First-principles data

surface Si vacancy on C11b WSi2(103) with Si/W termination, bulk-terminated surface by RPBE (remark: the same calculation in r2SCAN missed its lab check on pure metals' adatoms; this ideal face wouldn't be stable in equilibrium; may not be converged with the cell's size) -> activation energy for diffusion along [010] (formation + migration), stoichiometric crystal at 300 °C 2.02 eV, diffusion activation energy Q = E_f + Em across [010], stoichiometric crystal at 300 °C 2.73 eV